{"compound": "orthorhombic Ti3Ta3Pt2", "space_group": "Pmm2", "method": "r²SCAN", "remark": "metallic, and in good metals electrons carry most of the heat", "B/G": 1.89, "speed of sound (longitudinal) [km s⁻¹]": 5.11, "transverse elastic wave velocity vt [km s⁻¹]": 2.85, "Debye velocity [km s⁻¹]": 3.17, "T_Debye [K]": 371, "amorphous limit of the lattice thermal conductivity [W m⁻¹ K⁻¹]": 0.93}
{"compound": "tetragonal TiVO4", "space_group": "I41md", "method": "r2SCAN+U", "B/G": 2.17, "speed of sound (longitudinal) [km s⁻¹]": 9.64, "transverse elastic wave velocity vt [km s⁻¹]": 5.15, "Debye velocity [km s⁻¹]": 5.75, "T_Debye [K]": 791, "amorphous limit of the lattice thermal conductivity [W m⁻¹ K⁻¹]": 2.4}
{"compound": "tetragonal Ag2MnGaS4", "space_group": "I-4", "method": "r²SCAN", "remark": "metallic, and in good metals electrons carry most of the heat", "B/G": 4.74, "speed of sound (longitudinal) [km s⁻¹]": 4.32, "transverse elastic wave velocity vt [km s⁻¹]": 1.75, "Debye velocity [km s⁻¹]": 1.98, "T_Debye [K]": 212, "amorphous limit of the lattice thermal conductivity [W m⁻¹ K⁻¹]": 0.56}
{"compound": "triclinic CsOsH2Br8", "space_group": "P-1", "method": "r2SCAN+rVV10", "B/G": 1.68, "speed of sound (longitudinal) [km s⁻¹]": 2.15, "transverse elastic wave velocity vt [km s⁻¹]": 1.24, "Debye velocity [km s⁻¹]": 1.38, "T_Debye [K]": 135, "amorphous limit of the lattice thermal conductivity [W m⁻¹ K⁻¹]": 0.28}
{"compound": "orthorhombic BaSrSn3", "space_group": "Cmcm", "method": "r²SCAN", "remark": "metallic, and in good metals electrons carry most of the heat", "B/G": 2.18, "speed of sound (longitudinal) [km s⁻¹]": 3.21, "transverse elastic wave velocity vt [km s⁻¹]": 1.71, "Debye velocity [km s⁻¹]": 1.91, "T_Debye [K]": 172, "amorphous limit of the lattice thermal conductivity [W m⁻¹ K⁻¹]": 0.34}
{"compound": "orthorhombic TiRuSi", "space_group": "Pnma", "method": "r²SCAN", "remark": "metallic, and in good metals electrons carry most of the heat", "B/G": 2.42, "speed of sound (longitudinal) [km s⁻¹]": 6.79, "transverse elastic wave velocity vt [km s⁻¹]": 3.50, "Debye velocity [km s⁻¹]": 3.92, "T_Debye [K]": 480, "amorphous limit of the lattice thermal conductivity [W m⁻¹ K⁻¹]": 1.3}
{"compound": "monoclinic BaTe2 (barium ditelluride)", "space_group": "C2/c", "method": "r2SCAN+rVV10", "B/G": 2.48, "speed of sound (longitudinal) [km s⁻¹]": 2.83, "transverse elastic wave velocity vt [km s⁻¹]": 1.45, "Debye velocity [km s⁻¹]": 1.62, "T_Debye [K]": 141, "amorphous limit of the lattice thermal conductivity [W m⁻¹ K⁻¹]": 0.27}
{"compound": "tetragonal Nb3Rh2Pd", "space_group": "P4/mmm", "method": "r²SCAN", "remark": "metallic, and in good metals electrons carry most of the heat", "B/G": 2.82, "speed of sound (longitudinal) [km s⁻¹]": 5.64, "transverse elastic wave velocity vt [km s⁻¹]": 2.77, "Debye velocity [km s⁻¹]": 3.11, "T_Debye [K]": 369, "amorphous limit of the lattice thermal conductivity [W m⁻¹ K⁻¹]": 0.99}
{"compound": "rhombohedral Fe4Co", "space_group": "R-3m", "method": "r²SCAN", "remark": "metallic, and in good metals electrons carry most of the heat", "B/G": 1.98, "speed of sound (longitudinal) [km s⁻¹]": 6.26, "transverse elastic wave velocity vt [km s⁻¹]": 3.44, "Debye velocity [km s⁻¹]": 3.84, "T_Debye [K]": 505, "amorphous limit of the lattice thermal conductivity [W m⁻¹ K⁻¹]": 1.4}
{"compound": "orthorhombic K2GeAs2", "space_group": "Ibam", "method": "r2SCAN+rVV10", "B/G": 2.30, "speed of sound (longitudinal) [km s⁻¹]": 3.41, "transverse elastic wave velocity vt [km s⁻¹]": 1.79, "Debye velocity [km s⁻¹]": 2.00, "T_Debye [K]": 191, "amorphous limit of the lattice thermal conductivity [W m⁻¹ K⁻¹]": 0.40}
{"compound": "NaCdIn2(PO4)3", "space_group": "C2/c", "method": "r²SCAN", "B/G": 2.13, "speed of sound (longitudinal) [km s⁻¹]": 5.82, "transverse elastic wave velocity vt [km s⁻¹]": 3.13, "Debye velocity [km s⁻¹]": 3.49, "T_Debye [K]": 445, "amorphous limit of the lattice thermal conductivity [W m⁻¹ K⁻¹]": 1.2}
{"compound": "Ba3Al2Si4", "space_group": "C2/m", "method": "r²SCAN", "remark": "metallic, and in good metals electrons carry most of the heat", "B/G": 1.36, "speed of sound (longitudinal) [km s⁻¹]": 4.92, "transverse elastic wave velocity vt [km s⁻¹]": 2.99, "Debye velocity [km s⁻¹]": 3.31, "T_Debye [K]": 332, "amorphous limit of the lattice thermal conductivity [W m⁻¹ K⁻¹]": 0.69}